Simulation summary

Compound, Space group, Case, Functional, Remark, Result
rhombohedral LuAlB2O6, R-3, -, OFR2, -, mean atomic volume 9.5 Å^3/atom
tetragonal La4Pd3O8, I4/mmm, (001)-plane biaxial strain: +0.8%, MACE-MPA-0 (machine-learned potential), -, "energy relative to the unstrained structure 2.141 meV atom⁻¹; average in-plane normal stress (+ tensile, − compressive) 2.839 GPa"
YRhTe, F-43m, -2.4% biaxial strain in the (111) plane, r²SCAN, -, "energy relative to the unstrained structure 15.29 meV atom⁻¹; average in-plane normal stress (+ tensile, − compressive) -4.482 GPa"
Ga6P2As3Sb, P-4m2, +3% biaxial strain in the (001) plane, HSE, -, lowest zone-center optical phonon frequency (negative if imaginary) 53.56 cm-1
orthorhombic Cu2HgSiSe2S2, Fmm2, -, HISS, -, hole effective mass mh* harmonically averaged over directions 0.473 m_e; formation energy referenced to the I-42m phases of Cu2HgSiS4 and Cu2HgSiSe4 7.134 meV atom⁻¹
WHfS2Se2, R3m, -, rev-vdW-DF2, doubtful: it includes the strain energy of another functional's geometry, E_f -0.98 eV atom⁻¹
orthorhombic ZrRhPtAu, Pmmm, -, PET-OMAD-S (machine-learned potential), -, lowest zone-center optical phonon frequency (negative if imaginary) 104.3 cm-1
tetragonal SrCaZnN2, I4mm, -, GGA-PBEsol, -, mean atomic volume 17.3 Å^3/atom